* tetragonal SrTiO3 (I4/mcm), Co on Ti's site, charge -2, spin 3/2, about Ci symmetry: DFT-HSE06 (remark: some of the distortion may be the host's own) combined contribution of all cobalt atoms to the net spin magnetisation 2.72 electrons, combined contribution of all oxygen atoms to the net spin magnetisation 0.23 electrons, combined contribution of all strontium atoms to the net spin magnetisation -0.01 electrons, combined contribution of all titanium atoms to the net spin magnetisation 0.06 electrons